- zinc germanium nitride(11-20) (R3m), 6.4 Å thick: DFT (r2SCAN) mean distance to the nearest neighbour 1.838 Å, distance between the film's outermost nuclei 5.297 Å, shortest distance between two atoms 1.742 Å
- Ti2V2Mn (I4/mmm), (110) surface, 8.5 Å film: DFT (r2SCAN) mean distance to the nearest neighbour 2.419 Å, distance between the film's outermost nuclei 6.238 Å, shortest distance between two atoms 2.367 Å